Calculated properties

amorphous B55C28H17 at 2.052 g/cm³ was studied in r2SCAN+rVV10 (remark: a learned potential made the glass), where its Young modulus equals 216 GPa, its mean coordination number ⟨r⟩ equals 4.69, its mean bond distance equals 1.694 Å, its per-atom formation energy equals 0.249 eV atom⁻¹ and its pressure P equals 0.23 GPa.

a-Ta–Hf–Au (52 at.% Ta, 30 at.% Hf and 18 at.% Au) was studied in DFT (r2SCAN) (remark: a learned potential made the glass), where its mass density equals 15.64 g/cm3, its mean coordination number ⟨r⟩ equals 12.4, its mean bond distance equals 3.018 Å and its per-atom formation energy equals 0.00424 eV atom⁻¹.

amorphous Zn75W20Ga5 oxide was studied in r2SCAN with HSE06's shift (remark: a learned potential made the glass), where its refractive index at a wavelength of 633 nm equals 1.975.

melt-quenched amorphous Zn-In-O (cation ratio Zn:In = 70:30) was studied in r2SCAN with HSE06's shift (remark: a learned potential made the glass), where its refractive index at a wavelength of 633 nm equals 2.150.

Within a learned potential, melt-quenched amorphous SiAlYOx (Si:Al:Y = 48.5:40.5:11) is found to have a mass density of 2.784 g/cm3, an atom density of 73.90 atoms/nm³ and a mean coordination number (CN) of cations of 4.368.

Within r2SCAN with HSE06's shift, amorphous Ag20Ge19Si11S50 (remark: a learned potential made the glass; this method failed a lab check: Tauc gap, between like materials) is found to have a calculated band gap energy by the Tauc method of 1.56 eV.

Within DFT (r2SCAN), melt-quenched amorphous As–Sb–Se (7 at.% As, 40 at.% Sb and 53 at.% Se) (remark: a learned potential made the glass) is found to have a static dielectric constant ε0 of 28.1.

melt-quenched amorphous Ge–As–Te–Se (18 at.% Ge, 27 at.% As, 26.9 at.% Te and 28.1 at.% Se) was studied in r2SCAN+D3 (remark: a learned potential made the glass), where its ΔE_form equals -0.00747 eV atom⁻¹.

Within a learned potential, melt-quenched amorphous Ge–As–S (35 at.% Ge, 25 at.% As and 40 at.% S) is found to have a mass density of 3.718 g/cm3, an atom density of 39.30 atoms/nm³ and an average coordination of 2.931.

Within DFT (r2SCAN), melt-quenched amorphous TaTiOx (Ta:Ti = 75:25) (remark: a learned potential made the glass) is found to have a static dielectric constant ε0 of 22.5.

melt-quenched amorphous Al-Si-O-N (cation ratio Al:Si = 50:50, N/(N+O) = 0.11) was studied in DFT (r2SCAN) (remark: a learned potential made the glass), where its static dielectric constant ε0 equals 6.64.

melt-quenched amorphous TaBiPbOx (Ta:Bi:Pb = 50:44:6) was studied in r2SCAN with HSE06's shift (remark: a learned potential made the glass), where its calculated band gap energy by the Tauc method equals 3.87 eV and its refractive index at a wavelength of 633 nm equals 2.272.